First-principles data

| Compound | Space group | Functional | Result |
|---|---|---|---|
| Mg3V4(PO4)6 | P-1 | r²SCAN+U | mean Bader basin volume (Mg) 5.1 Å³; mean Bader basin volume (V) 8.1 Å³; mean Bader basin volume (P) 2.7 Å³; mean Bader basin volume (O) 14.2 Å³ |
| Ag4BiP10 | R3m | r2SCAN | mean Bader basin volume (Ag) 21.8 Å³; mean Bader basin volume (Bi) 27.0 Å³; mean Bader basin volume (P) 19.9 Å³ |